N on O's site next to interstitial Li in α-quartz SiO2 in P3221 (charge +1, spin 1/2, about C1 symmetry, nucleus: O with 2 Si at 1.59 to 1.62 Å, 2.71 Å from the atom with the most spin) was studied in HSE06 hybrid DFT, where its integrated p spin density inside the atomic PAW sphere equals 0.016 electrons.
the gas-phase dissociation NbHEt4⁻ → NbHEt3 + C2H5⁻ was studied in ωB97M-V//ωB97X-D3(BJ) (remark: not checked against measurements), where its ΔE_diss(0 K) equals 3.05 eV.